DFT results

## w-AlN:(Zn,O) with Zn substituting 4.17% of cations and O substituting 4.17% of anions, stress-free, one quasi-random Al46Zn2N46O2 cell
HSE results
remark: this method missed its lab check
calculated E_g (counting any defect levels): 5.2 eV

## antipolar orthorhombic (Pbca) ZrO2 with Sc on 6.25% of the cation sites and compensating vacancies on 1.56% of the O sites, clamped to the polar phase's (001) plane at -1% biaxial strain, in its own lowest orientation, one quasi-random Zr30Sc2O63 cell
LDA results
remark: not checked against measurements
calculated E_g (counting any defect levels): 3.4 eV

## wurtzite-type GaN with indium substituted on 33.3% of the cation sites, (0001) film at +1% biaxial strain, one quasi-random Ga32In16N48 cell, lowest unconstrained path found for polarization reversal in 48 formula units
HSE06 on r2SCAN+rVV10 geometries results
calculated E_g (at the transition state): 1.9 eV

## layered hexagonal (held flat) GaN with Be on 12.5% of the cation sites and compensating vacancies on 4.17% of the N sites, stress-free, one quasi-random Ga42Be6N46 cell
HSE06 on r2SCAN+rVV10 geometries results
remark: this method missed its lab check
calculated E_g (counting any defect levels): 1.9 eV

## perovskite polymorph of SrSnO₃, (110) film at 0% biaxial strain, space group Pnma
HSE06 on r2SCAN+rVV10 geometries results
remark: not checked against measurements; functionals give different space groups
calculated E_g: 3.6 eV

## antipolar orthorhombic Pbca ZrO₂ with cation fractions of 3.12% yttrium and 3.12% niobium, stress-free, one quasi-random Zr30YNbO64 cell
r2SCAN+rVV10 results
remark: not checked against measurements
calculated E_g (counting any defect levels): 3.6 eV

## Sr-substituted Pbca ZrO₂ (antipolar orthorhombic), Sr/(all cations) = 3.12%, compensating O vacancy site fraction = 1.56%, clamped to the polar phase's (001) plane at -3% biaxial strain, in its own lowest orientation, one quasi-random Zr31SrO63 cell
r2SCAN+rVV10 results
remark: not checked against measurements
calculated E_g (counting any defect levels): 4.3 eV

## the 180° domain wall on (010) in polar orthorhombic (Pca21) ZrO2, with the tetragonal pattern reversed and the polar layers shifted by half a cell, strained across the polar axis by 0% along a and +3% along b
HSE06 on r2SCAN+rVV10 geometries results
remark: not checked against measurements
calculated E_g (of a single domain, on the supercell's k-mesh): 5.4 eV
calculated E_g (with the walls, on the supercell's k-mesh): 5.3 eV
VBM shift relative to a single domain: 0.05 eV
conduction band edge relative to a single domain's: -0.13 eV

## polar Pca2₁ HfO₂ containing Sr on 3.12% of cation sites together with compensating O-site vacancies on 1.56% of O sites, (001) film at 0% biaxial strain, one quasi-random Hf31SrO63 cell, uniform polarization reversal with oxygen crossing the cation planes, through Pbcm
HSE06 on r2SCAN+rVV10 geometries results
calculated E_g (at the transition state): 5.0 eV

## non-polar orthorhombic (Pbcn) HfO2 with Y on 6.25% of the cation sites, compensating vacancies on 1.56% of the O sites and uncompensated vacancies on 1.56% of the O sites, stress-free, one quasi-random Hf30Y2O62 cell
HSE06 on r2SCAN+rVV10 geometries results
remark: not checked against measurements; an electronic state is unsure
calculated E_g (counting any defect levels): 2.1 eV

## tetragonal (P42/nmc) phase of HfO₂ doped with Bi on 6.25% of cation sites, with 1.56% of the O sites vacant for charge compensation, stress-free, one quasi-random Hf30Bi2O63 cell
HSE06 on r2SCAN+rVV10 geometries results
remark: not checked against measurements; the tetragonal cell is distorted, and is tetragonal only on average
calculated E_g (counting any defect levels): 4.6 eV

## (Ca, Ti)-codoped w-AlN with Ca on 16.7% and Ti on 16.7% of cation sites, (0001) film at +3% biaxial strain, one quasi-random Al32Ca8Ti8N48 cell
HSE06 on r2SCAN+rVV10 geometries results
remark: this method missed its lab check
calculated E_g (counting any defect levels): 2.5 eV

## perovskite BaSnO3, (001) film at -3% biaxial strain, space group I4/mcm
r2SCAN+rVV10 results
remark: not checked against measurements
calculated E_g: 2.2 eV

## wurtzite CdS, 180° domain wall, (213̄0) wall plane, an IDB* with a kink every 2½ cells, whose step moves those kinks, at -3% biaxial strain across the polar axis
r2SCAN+rVV10 results
remark: not checked against measurements; small changes of the gap are unreliable
calculated E_g (of a single domain, on the supercell's k-mesh): 1.5 eV
calculated E_g (with the walls, on the supercell's k-mesh): 1.5 eV
VBM shift relative to a single domain: 0.02 eV
conduction band edge relative to a single domain's: 0.05 eV

## orthorhombic perovskite BaCeO₃ in Pnma, No. 62
DD-PBE0 on r2SCAN+rVV10 geometries results
calculated E_g: 4.2 eV
measured: optical gap 3.1 eV (powder, onset of absorption edge, air-annealed, optical transmission)

## defect pyrochlore CdTiO₃, stress-free, space group Fd-3m
HSE06 on r2SCAN+rVV10 geometries results
remark: not checked against measurements; the defect-pyrochlore cell is probably only metastable; the defect-pyrochlore cell's phonons weren't tested
calculated E_g: 0.7 eV